Computed values

Task: estimate the r2SCAN result for As substituting for Si at the Σ5 (310)[001] symmetric tilt grain boundary in fluorite NiSi2 (substituting on the most open Si site, one solute atom per 0.92 nm²) (remark: not checked against measurements).
Answer: E$_{seg}$ vs. substitutional solute in bulk NiSi$_{2}$ (E$_{seg}$ < 0: segregation favored) -0.65 eV